DFT results

Compound  Space group  System  Method  Result
PtHfSr(100) surface  P4/nmm, #129  film thickness 4.7 Å  r2SCAN+SOC  workfunction 2.36 eV
SnTeS₄  Pmn2₁, #31  nanosheet, 2L  HSE06+D3(BJ)  electron affinity 4.91 eV
CoMoTi₂  P4/mmm, #123  -  rev-vdW-DF2  V/N 14.2 Å³ per atom
Mo₂Nb₂S₃Se₅  P3m1, #156  substitutional Cr impurity at the Nb site (site 2 of 2), sublattice concentration 1/6  TM  density of states N(E) averaged over approximately EF ± 0.4 eV 0.360 states/eV per atom; spin polarization near the Fermi level -20.10 %; total spin magnetic moment of the cell 1.889 μB; largest single-site spin moment (m_max) 2.033 μB